Simulation summary

Within rev-vdW-DF2, I substituting for Se (site 1 of 3) in Sn4S5Se3 (P1) (1 in 6) (remark: doubtful: it includes the strain energy of another functional's geometry) is found to have a substitution energy of -0.19 eV.
Substitutional hafnium (Hf_Ti) in face-centered cubic titanium (1 in 27) was studied in DFT-PBE (remark: doubtful: it includes the strain energy of another functional's geometry), where its substitution energy equals 0.24 eV.
Within DFT-PBEsol, an antimony atom occupying a tin lattice site (Sb_Sn) in Ag3Zn3CdSn (Pmm2) (1 in 4) is found to have a substitution energy of 0.26 eV.
O substituting for N (site 1 of 2) in Hf3CN2 (C2/c) (1 in 12) was studied in DFT-PBE (remark: doubtful), where its substitution energy equals -1.30 eV.
Within DFT-PBE, a gold atom occupying a cadmium lattice site (Au_Cd) in ZrCd2 (Fd-3m) (1 in 16) is found to have a substitution energy of -0.47 eV.
Sb substituting for Hf in a sheet of HfTiSe4 (1 in 6) was studied in PET-OMAD-S (machine-learned potential), where its substitution energy equals 3.65 eV.
A gallium atom occupying a germanium lattice site (Ga_Ge) in tetragonal molybdenum digermanide (1 in 18) was studied in MACE-MPA-0 (machine-learned potential), where its substitution energy equals 0.02 eV.
An oxygen atom occupying a nitrogen lattice site (O_N) (site 6 of 6) in In2Ga3AlN6 (P3m1) (1 in 24) was studied in MACE-MPA-0 (machine-learned potential), where its substitution energy equals -2.13 eV.
Within DFT-PBEsol, a lithium atom occupying a mercury lattice site (Li_Hg) in CdHgZn2Se2S2 (Pm) (1 in 4) is found to have a substitution energy of -1.22 eV.
A carbon atom occupying a nitrogen lattice site (C_N) (next to 4 In and 2 Sc) in Sc2InN3 (I4/mmm) (1 in 15) was studied in MACE-MPA-0+D3(BJ) (machine-learned potential), where its substitution energy equals 2.77 eV.
Within AM05, an arsenic atom occupying a selenium lattice site (As_Se) in LaCuOSe (lanthanum copper oxyselenide) (P4/nmm) (1 in 8) (remark: doubtful: it includes the strain energy of another functional's geometry) is found to have a substitution energy of 1.21 eV.
A tin atom occupying a thallium lattice site (Sn_Tl) (site 2 of 3) in Th3Tl5 (Cmcm) (1 in 20) was studied in MACE-MPA-0 (machine-learned potential), where its substitution energy equals -0.68 eV.
A carbon atom occupying an arsenic lattice site (C_As) in GaAs (gallium monoarsenide) (1 in 16) was studied in PET-OMat-S+D3(BJ) (machine-learned potential), where its substitution energy equals 2.01 eV.
Within PET-OMat-S (machine-learned potential), a vanadium atom occupying a molybdenum lattice site in MoCr2Si6 (C222) (1 in 4) is found to have a substitution energy of -0.32 eV.
A tin atom occupying an arsenic lattice site (Sn_As) in KNa2AsO4 (I-42m) (1 in 4) was studied in PET-OMat-S+D3(BJ) (machine-learned potential), where its substitution energy equals 2.66 eV.
Within PET-OMat-S (machine-learned potential), Si substituting for Al in Ga3AlPAs3 (P1) (1 in 4) is found to have a substitution energy of 1.14 eV.
Cl substituting for O in Ge2CO2 (I-4m2) (under -0.5% of biaxial strain in the (001) plane (on the ordered crystal's own axes), 1 in 10) was studied in SevenNet-l3i5+D3(BJ) (machine-learned potential), where its substitution energy equals 1.66 eV.
Within PET-MAD-S 1.6 (machine-learned potential), a sulfur atom occupying a nitrogen lattice site (S_N) in In3NP2 (P3m1) (1 in 4) is found to have a substitution energy of -2.27 eV.
An aluminum atom occupying a carbon lattice site (Al_C) in Ge3C (P-4m2) (1 in 8) was studied in PET-OMat-S (machine-learned potential), where its substitution energy equals -0.63 eV.
Within r2SCAN+rVV10, an aluminum atom occupying a tin lattice site (Al_Sn) in ordered Sn0.1Si0.9 (R3m) (1 in 4) is found to have a substitution energy of -0.25 eV.
Within SevenNet-l3i5 (machine-learned potential), an yttrium atom occupying a terbium lattice site (Y_Tb) in TbLaCo4 (F-43m) (1 in 4) is found to have a substitution energy of 0.01 eV.
Within DFT-PBEsol, a niobium atom occupying a hafnium lattice site (Nb_Hf) in AgHf2Sb3 (P-4m2) (1 in 8) is found to have a substitution energy of 0.69 eV.
Cl substituting for S in WS2 (P63/mmc) (1 in 16) was studied in DFT-PBE (remark: doubtful: it includes the strain energy of another functional's geometry), where its substitution energy equals 1.66 eV.
A sulfur atom occupying a chlorine lattice site (S_Cl) in Li2ZnCl4 (lithium zinc chloride) (I41/amd) (1 in 16) was studied in SevenNet-l3i5 (machine-learned potential), where its substitution energy equals 2.71 eV.
Within DFT (LDA), a gallium atom occupying an iridium lattice site (Ga_Ir) in Sr3CdIrO6 (R-3c) (1 in 4) is found to have a substitution energy of -2.55 eV.
Bi substituting for Te in CdHg3Se2Te2 (Cmm2) (1 in 8) was studied in DFT-r2SCAN (remark: doubtful: it includes the strain energy of another functional's geometry), where its substitution energy equals 1.44 eV.
Within DFT-r2SCAN, an antimony atom occupying a niobium lattice site (Sb_Nb) (site 4 of 5) in Zr2TaNb5N5 (Pmm2) (1 in 10) is found to have a substitution energy of 4.31 eV.
A sulfur atom occupying a tellurium lattice site (S_Te) (site 3 of 4) in ordered CdSe0.2Te0.8 (Cm) (1 in 12) was studied in optB88-vdW (remark: doubtful: it includes the strain energy of another functional's geometry), where its substitution energy equals -0.43 eV.
Within rev-vdW-DF2, Bi substituting for Se in Mo2SeTe3 (P3m1) (1 in 4) is found to have a substitution energy of 1.80 eV.
A tin atom occupying an aluminum lattice site (Sn_Al) in wurtzite aluminum monophosphide (1 in 18) was studied in MACE-MPA-0 (machine-learned potential), where its substitution energy equals 1.35 eV.
Within DFT-PBEsol, a molybdenum atom occupying a zirconium lattice site (Mo_Zr) (site 2 of 2) in HfZr2TiN4 (P2/m) (1 in 8) is found to have a substitution energy of 2.89 eV.
Nb substituting for Ti in TiTaSi2 (Immm) (1 in 8) was studied in DFT-PBEsol, where its substitution energy equals 0.56 eV.